DFT results

| Crystal | Case | Functional | Remark | Shortest distance from the molecule's Zr to the surface's O [Å] | Shortest distance from the molecule's N to the surface's Hf [Å] | Largest relative Zr–N bond length change (elongation) in the adsorbed molecule [%] | Bader charge of the adsorbate [e] |
|---|---|---|---|---|---|---|---|
| non-crystalline HfO2 with 6.7 surface OH groups per square nanometer | (cyclopentadienyl)tris(dimethylamido)zirconium adsorbed, supercell area of 1.19 nm² | r2SCAN+rVV10 | includes a rearrangement of the surface; one patch of a glass that a learned potential made | 2.15 | 2.33 | 14 | 0.02 |